First-principles data

PBE run on LaBrCl2 (Pm), +1.5% uniaxial strain along [100] finished: mean atomic volume = 29.2 Å³/atom
MACE-MPA-0 (machine-learned potential) run on Mn3HgSeSTe2 (P3m1) finished: mean atomic volume = 29.8 Å³/atom
PBE run on ordered Mg0.5Zn0.5O (P3m1, No. 156), +1.5% isotropic strain within the (0001) plane finished: mean atomic volume = 12.4 Å³/atom
GFN1-xTB (tight binding) run on InGa3O6 (Cm), +1% biaxial strain in the (001) plane finished: mean atomic volume = 12.0 Å³/atom